First-principles data

IrLaSi3 in I4mm; LDA; mean density of states in a window of roughly ±0.2 eV centred on EF 0.324 states/eV per atom
Ag7Ni in Cmmm; LAK; mean density of states in a window of roughly ±0.2 eV centred on EF 0.343 states/eV per atom
θ-TaN in P-6m2, -1% biaxial strain in the (0001) plane; PBEsol; mean density of states in a window of roughly ±0.2 eV centred on EF 0.034 states/eV per atom; total energy per atom referenced to zero strain 6.231 meV per atom; avg. in-plane stress (+ = tension) -8.786 GPa
WTaSe4 in P-6m2, at the lattice parameters of TaWS4; SCAN; mean density of states in a window of roughly ±0.2 eV centred on EF 0.442 states/eV per atom
FeNi in C2/m, uniaxially strained by +1.6% along [001], zero transverse strain; WC; mean density of states in a window of roughly ±0.2 eV centred on EF 0.888 states/eV per atom; mean Fermi velocity ⟨vF⟩ 3.008 10⁵ m/s; spin polarization near the Fermi level -61.22 %; highest spin moment of any atom 2.653 Bohr magnetons; vs measured: unstrained Fe0.5Ni0.5 (alloy, Fm-3m): ordered moment = 2.6 μB (for Fe, neutron diffraction and magnetometry)
RuPdNi2Si4 in Pm, +0.75% uniaxial strain along [010]; PBE; mean density of states in a window of roughly ±0.2 eV centred on EF 0.258 states/eV per atom
PdTiZr2Si4 in Pm, (010) biaxial strain, ε = -1.2%; SCAN; mean density of states in a window of roughly ±0.2 eV centred on EF 0.448 states/eV per atom
SbAs in Pm-3m; PBEsol (remark: doubtful); mean density of states in a window of roughly ±0.2 eV centred on EF 0.658 states/eV per atom; mean Fermi velocity ⟨vF⟩ 11.51 10⁵ m/s